Simulation summary

When an Al atom (bonded to 3 Cl, and to O of the surface) of intact adsorbed AlCl3 on hydroxyl-covered (0001) face of alpha-Al₂O₃ bearing 15.3 bridged OH groups per square nanometre (adsorbed at an areal density of 0.73/nm²) is calculated with r²SCAN+rVV10, the length of the shortest aluminum–chlorine bond is 2.14 Å, the longest Al–Cl bond length is 2.15 Å, the Al–O bond length to the surface is 1.82 Å and the height h above the top non-H atom of the adsorbate-free slab is 2.1 Å.

We ran r²SCAN+rVV10 on an Al atom (bonded to 3 Cl, and to O of the surface) of intact adsorbed AlCl3 on O-covered Ir(111) (0.25 ML, fcc sites, 2×2) (adsorbed at an areal density of 0.98/nm²) and found that its length of the shortest aluminum–chlorine bond is 2.09 Å, its longest Al–Cl bond length is 2.26 Å, its Al–O bond length to the surface is 1.80 Å and its height h above the top non-H atom of the adsorbate-free slab is 1.8 Å.

When an Al atom (in AlCl2; bonded to 2 Cl, and to 3 Ru of the surface) of reacted AlCl3 (split into AlCl2 (on Ru) and Cl (on Ru)) on uncovered (0001) face of ruthenium (adsorbed at an areal density of 0.99/nm²) is calculated with r²SCAN+rVV10 (remark: other products may be lower), the length of the shortest aluminum–chlorine bond is 2.10 Å, the longest Al–Cl bond length is 2.26 Å, the shortest Al–Ru_surf bond distance is 2.51 Å, the d_max(Al–Ru) to the surface is 2.90 Å and the height h above the top non-H atom of the adsorbate-free slab is 2.1 Å.

When an Al atom (in AlCl2; bonded to 2 Cl, and to 2 O of the surface) of the adsorbed product of the step O-H* + AlCl3 → O-AlCl2* + HCl on hydroxylated (0001) slab of wurtzite ZnO (bridging OH: 5.6 nm⁻²) (adsorbed at an areal density of 0.92/nm²) is calculated with r²SCAN+rVV10 (remark: the slab has an unscreened polarization field; the product may have lower forms), the length of the shortest aluminum–chlorine bond is 2.12 Å, the longest Al–Cl bond length is 2.28 Å, the shortest Al–O_surf bond distance is 1.70 Å, the d_max(Al–O) to the surface is 1.78 Å and the height h above the top non-H atom of the adsorbate-free slab is 1.3 Å.

When an Al atom (bonded to 3 Cl, and to 2 Ru and Al of the surface) of intact adsorbed AlCl3 on bare RuAl(110) (coverage 1.00 per nm²) is calculated with r²SCAN+rVV10 (remark: at best metastable, as a reacted form is lower), the length of the shortest aluminum–chlorine bond is 2.16 Å, the longest Al–Cl bond length is 2.19 Å, the Al–Ru bond length to the surface is 2.60 Å, the Al–Al bond length to the surface is 2.67 Å and the height h above the top non-H atom of the adsorbate-free slab is 2.1 Å.

When an Al atom (bonded to 3 Cl, and to O of the surface) of intact adsorbed Al2Cl6 on OH-terminated α-cristobalite SiO₂(101) bearing 4.9 single Si–OH groups per square nanometer (adsorbed at an areal density of 0.61/nm²) is calculated with r²SCAN+rVV10 (remark: partly dissociated, with a bond stretched by over 18%; at best metastable, as a reacted form is lower), the length of the shortest aluminum–chlorine bond is 2.08 Å, the longest Al–Cl bond length is 2.25 Å, the Al–O bond length to the surface is 1.86 Å and the height h above the top non-H atom of the adsorbate-free slab is 1.5 Å.

We ran r²SCAN+rVV10 on an Al atom (bonded to 3 Cl, and to 2 N and Al of the surface) of intact adsorbed AlCl3 on clean AlN(101̄0) (adsorbed at an areal density of 1.08/nm²) (remark: at best metastable, as a reacted form is lower) and found that its length of the shortest aluminum–chlorine bond is 2.21 Å, its longest Al–Cl bond length is 2.41 Å, its shortest Al–N_surf bond distance is 1.98 Å, its d_max(Al–N) to the surface is 1.99 Å, its Al–Al bond length to the surface is 2.44 Å and its height h above the top non-H atom of the adsorbate-free slab is 1.3 Å.

We ran r²SCAN+rVV10 on an Al atom (bonded to 3 Cl, and to Cl of the surface) of intact adsorbed AlCl3 on Cl-terminated Si(100)-(2×1) (one Cl per dimer atom) (adsorbed at an areal density of 0.85/nm²) and found that its length of the shortest aluminum–chlorine bond is 2.08 Å, its longest Al–Cl bond length is 2.09 Å, its Al–Cl bond length to the surface is 2.56 Å and its height h above the top non-H atom of the adsorbate-free slab is 2.3 Å.

When an Al atom (in AlCl2; bonded to 2 Cl, and to 2 O of the surface) of reacted AlCl3 (split into AlCl2 (on O) and Cl (on Mo)) on Mo(110), with half a layer of O in threefold hollows (2×1) (coverage 0.89 per nm²) is calculated with r²SCAN+rVV10 (remark: other products may be lower), the length of the shortest aluminum–chlorine bond is 2.08 Å, the longest Al–Cl bond length is 2.12 Å, the shortest Al–O_surf bond distance is 1.81 Å, the d_max(Al–O) to the surface is 1.82 Å and the height h above the top non-H atom of the adsorbate-free slab is 1.4 Å.